Computed values

1. cubic strontium titanium oxide (Pm-3m, cubic), interstitial molybdenum atom: DFT (r2SCAN) (remark: the spin is unsure; a lower state may be missing) m_loc(Mo), q = +4, PAW-sphere projection 1.44 μ_B